Calculated properties

We ran LAK ΔSCF on r2SCAN geometries on a metal with a share of the trapped electrons at interstitial H (charge -1; with two electrons trapped on metals) in amorphous phase of InGaZnO4 (3 K/ps quench) (remark: not checked against measurements; a learned potential made the glass; without the cell's charged background, about 0.2 eV higher per unit of positive charge; most sites may ionize in a larger cell; some sites aren't minima in HSE06; most sites include a lasting rearrangement of the glass; most sites are probably less stable than at charge +1) and found that its mean In 3d core-level binding-energy shift over 33 In sites (relative to the In mean in the defect-free film) is -0.50 eV, its In 3d BE shift vs. the defect-free film's In mean (lowest of 33 In sites) is -1.26 eV, its Eb(In 3d, highest of 33 In sites) − Eb(In 3d, defect-free film mean) is -0.02 eV, its average In 3d chemical shift for indium bonded to 3 O (8 sites, relative to the mean indium binding energy in the defect-free film) is -0.56 eV, its average In 3d chemical shift for indium bonded to 4 O (18 sites, relative to the mean indium binding energy in the defect-free film) is -0.43 eV and its average In 3d chemical shift for indium bonded to 5 O (7 sites, relative to the mean indium binding energy in the defect-free film) is -0.61 eV.
When an In atom (neighbours O at 2.06, 2.07 and 2.10 Å; H at 1.72 Å; nearest metal Ga at 2.89 Å; 1.72 Å from the defect) at interstitial H (charge -1; as H on metal; nearest metals In at 1.7 Å, In at 2.3 Å, Ga at 3.0 Å, In at 3.1 Å and Ga at 3.1 Å) in amorphous In-Ga-O with In:Ga = 1:2 is calculated with LAK ΔSCF on r2SCAN geometries (remark: not checked against measurements; a learned potential made the glass; usually not the lowest form at this charge; without the cell's charged background, about 0.2 eV higher per unit of positive charge), the In 3d chemical shift in binding energy, referenced to the average of all In sites in the defect-free film is 0.14 eV.
We ran HSE06 ΔSCF on r2SCAN geometries on an In atom (neighbours O at 2.11, 2.15, 2.15 and 2.27 Å; H at 1.83 Å; nearest metal Zn at 3.12 Å; 1.83 Å from the defect) at an O vacancy holding one H (charge +1; as H on metal; the missing O was bonded to 3 In; nearest metals In at 2.0 Å, In at 2.3 Å, In at 2.3 Å, Zn at 3.0 Å and In at 3.4 Å) in amorphous In-Zn-O with In:Zn = 5:1 (remark: not checked against measurements; a learned potential made the glass; without the cell's charged background, about 0.2 eV higher per unit of positive charge) and found that its In 3d chemical shift in binding energy, referenced to the average of all In sites in the defect-free film is 0.37 eV.